{"formula": "ZrAgIn2", "sg": "P4/mmm", "xc": "rev-vdW-DF2", "atomic volume [Å³ per atom]": 21.0}
{"formula": "hexagonal boron nitride", "case": "+3.6% [1-100] uniaxial strain", "xc": "r²SCAN+rVV10", "calculated E_gap [eV]": 4.50, "measured": "unstrained BN (hexagonal, P63/mmc): band gap 5.8 eV (298 K)"}
{"formula": "ordered AgAlS0.5TeSe0.5", "sg": "#5", "xc": "GGA-PBEsol", "ΔE_f [eV per atom]": -0.46}
{"formula": "ScPdGa", "sg": "Cmcm", "xc": "GGA-PBEsol", "remark": "without LO-TO splitting", "highest phonon wavenumber at q = 0 (without LO–TO splitting) [1/cm]": 243}
{"formula": "BiSCl (bismuth sulfochloride)", "sg": "#156", "case": "fixed BiSBr cell", "xc": "SevenNet-0+D3(BJ) (machine-learned potential)", "remark": "without LO-TO splitting", "highest phonon wavenumber at q = 0 (without LO–TO splitting) [1/cm]": 244}
{"formula": "Cs2TiBr4Cl2", "sg": "#139", "xc": "r²SCAN+D3(BJ)-ATM", "total (electronic + ionic) dielectric constant": 6.5}
{"formula": "BeZnS2 (beryllium zinc sulfide)", "sg": "#160", "case": "(0001)-plane biaxial strain: -0.8%", "xc": "GGA-PBEsol", "atomic volume [Å³ per atom]": 16.4}
{"formula": "Ti6W3Ni2Pd intermetallic", "sg": "#71", "xc": "EAM (force field)", "Voigt–Reuss–Hill shear modulus [GPa]": 50.09, "Hill-averaged Young's modulus [GPa]": 136.5, "highest zone-center phonon frequency of the computed cell [1/cm]": 277.1, "mixing energy relative to Ti2WNi and Ti2WPd in the Fm-3m structure [meV/atom]": 2.337, "Poisson's ratio (Hill)": 0.362, "polycrystalline longitudinal sound velocity [km/s]": 5.057}
{"formula": "Cd7S6Se", "sg": "#160", "xc": "r²SCAN", "ΔE_f [eV per atom]": -0.81}
{"formula": "ZnInF6 (zinc indium fluoride)", "sg": "#148", "case": "+1.8% shear, axes [0001] and [1-100]", "xc": "PET-MAD-S 1.6 (machine-learned potential)", "remark": "without LO-TO splitting", "highest phonon wavenumber at q = 0 (without LO–TO splitting) [1/cm]": 529}
{"formula": "Rb3YCl6", "sg": "R-3", "xc": "HISS", "remark": "doubtful", "hole effective mass (harmonic mean over directions) [m0]": 4.429}
{"formula": "YTlGeCl6", "sg": "#149", "xc": "mBEEF", "m_e* [m0]": 1.82}